Simulation summary

HSE06 predicts that Zn on Si's site in diamond cubic Si (Fd-3m) (charge -1, spin 1/2, about Cs symmetry, nucleus: Si with 4 Si at 2.35 to 2.36 Å, 3.8 Å from the atom with the most spin) (remark: the isotropic part lacks core polarization) has a smallest-magnitude principal value of the ²⁹Si hyperfine tensor of -9.71 MHz, an intermediate-magnitude principal value of the ²⁹Si hyperfine tensor of -10.1 MHz and a ²⁹Si HF tensor principal value A_ii (largest in magnitude) of -23.3 MHz.